Calculated properties

formula & symmetry & case & functional & remark & result \\
\hline
K2S3 & Cmc2_1 & - & PBEsol & - & hole mass (harmonic mean over directions) 2.137 m_e \\
vacancy-ordered double perovskite Cs2SnCl6 & - & - & PBEsol & doubtful & hole mass (harmonic mean over directions) 1.708 m_e \\
tetragonal BiOCl & - & - & WC & - & hole mass (harmonic mean over directions) 1.119 m_e \\
LaOH & Fddd & at p = 3 GPa & r2SCAN+SOC & doubtful & hole mass (harmonic mean over directions) 1.170 m_e \\
CuAu-ordered AlInAs2 & P-4m2 & -0.8% uniaxial strain along [110] & PBEsol+D3 & - & hole mass (harmonic mean over directions) 0.123 m_e; energy relative to the unstrained cell 0.297 meV/atom; uniaxial stress, positive in tension -0.454 GPa \\
HfZr3O8 & I-42m & - & GLLB-SC & doubtful & hole mass (harmonic mean over directions) 1.449 m_e \\
Cs3LuBr6 & Fm-3m & - & PBEsol & doubtful & hole mass (harmonic mean over directions) 2.458 m_e \\
Tl2SiBrI5 & I4mm & - & r2SCAN & doubtful & hole mass (harmonic mean over directions) 0.838 m_e \\